DFT results

compound & space group & system & method & result \\
\hline
monoclinic Fe8Ni & C2/m & (310) face & DFT-r2SCAN & surface energy 2.61 J/m² \\
orthorhombic Ge2NiTb & Cmcm & (110) face, ISPIN = 1 & DFT-PBEsol & surface energy 1.30 J/m² \\
trigonal Mg7O12SnZn4 & P3m1 & (11-20) face & DFT-r2SCAN & surface energy 1.12 J/m² \\
cubic Fe3Ni13 & Im-3m & - & DFT-r2SCAN & root-mean-square Fermi velocity 4.72 10⁵ m/s; plasma frequency along a 6.16 eV; plasma frequency along b 6.16 eV; plasma frequency along c 6.16 eV \\
Cu2Ga2Se3S & C2 & - & r²SCAN+rVV10 & bulk modulus 77 GPa \\
monoclinic OsSSb & P21/c & - & G₀W₀@r²SCAN (with r²SCAN's spin-orbit coupling added) & theoretical least direct gap by G0W0 with spin-orbit coupling 1.63 eV; theoretical excess of the least direct gap over the band gap by G0W0 with spin-orbit coupling 0.09 eV \\
tetragonal PRuSr & P4/nmm & - & r²SCAN+rVV10 & formation energy -0.94 eV per atom \\
orthorhombic BrIn2LiS3 & Ima2 & - & DFT-HSE06 & theoretical least direct gap 3.02 eV; theoretical band gap with spin-orbit coupling 2.95 eV \\
cubic C3Sc4 & I-43d & ISPIN = 1 & DFT-r2SCAN & density 3.84 g/cm³; cohesive energy 6.21 eV/atom \\
PrTaO4 & P21/c & (001) surface & DFT-r2SCAN & surface energy 1.10 J/m² \\
orthorhombic Ag2GeHgSe4 & Pmn21 & neutral selenium vacancy & r²SCAN+rVV10 & change of the net moment by a vacancy 0.00 μB \\
cubic zinc monoxide (ZnO) & F-43m & substitutional nickel impurity at the zinc site & the study of a defect (r²SCAN, against HSE06's band edges) & defect's formation energy in mid-gap, under the growth that favours it 0.51 eV \\
orthorhombic AsC7Si4V20 & Cmm2 & (111) face & DFT-r2SCAN & surface energy 2.75 J/m² \\
Ba8Ta7WO16N8 & P4mm & - & r²SCANh & largest atomic moment 0.29 μB; magnetisation 0.00 T; lead of parallel spins over the best other order -58 meV per magnetic atom \\
monoclinic FeLaO6SnSr & Pc & - & r²SCAN+U & density 6.45 g/cm³; energy above competing phases 24 meV/atom \\
hexagonal C3GaZr4 & P63/mmc & (0001) face & DFT-r2SCAN & adsorption energy of H by r2SCAN -1.46 eV \\
orthorhombic Cu2SeSiTe2 & Cmc21 & cobalt interstitial & the study of a defect (r²SCAN, against HSE06's band edges) & defect's formation energy in mid-gap, under the growth that favours it 1.95 eV; interstitial's formation energy in mid-gap, from its element 1.29 eV \\
cubic aluminium antimonide (AlSb) & F-43m & - & DFT-HSE06 & magnetic moment 0.00 μB per atom \\
CaAg5In7 & Imm2 & - & DFT-r2SCAN & shear modulus 25 GPa; Young's modulus 66 GPa \\
tetragonal Cd2CuGaS4 & I-42m & - & DFT-HSE06 & theoretical least direct gap 1.91 eV; theoretical band gap with spin-orbit coupling 1.90 eV; density 4.57 g/cm³; energy above competing phases 23 meV/atom \\
cubic Co4NbZr & F-43m & (331) face & DFT-r2SCAN & surface energy 2.50 J/m² \\
orthorhombic HgLi2Se4Si & Pmn21 & (010) face & r²SCAN+rVV10 & surface energy 0.31 J/m² \\
Ca2Co3O8 & C2/m & neutral O vacancy & DFT-r2SCAN & change of the net moment by a vacancy 2 μB \\
HfZr3C4 & Pm-3m & neutral C vacancy & r²SCAN with the RPA's correction & energy of a vacancy of the most electronegative element with the RPA's correction 1.33 eV \\